| Formula | Symmetry | System | Theory | Remark | Axial ⁹¹Zr hyperfine coupling b (A∥ = a + 2b) [MHz] |
|---|---|---|---|---|---|
| HfZrO4 | Pc | Al on Hf's site next to N on O's site, polar orthorhombic phase, Hf and Zr in alternate (001) planes, charge +1, spin 1/2, on the O site with 2 Hf and 1 Zr at a mean 2.11 Å, about C1 symmetry, nucleus: Zr with 7 O at 2.04 to 2.30 Å, 3.08 Å from the atom with the most spin | PBEsol on HSE06 geometries | the isotropic part lacks core polarization | -3.09 |
| monoclinic zirconium dioxide | No. 14 | point defect Sc_Zr, charge 0, spin 1/2, about C1 symmetry, nucleus: Zr with 7 O at 2.04 to 2.24 Å, 2.17 Å from the atom with the most spin | PBEsol on HSE06 geometries | a lower, rearranged state exists; the isotropic part lacks core polarization | 0.33 |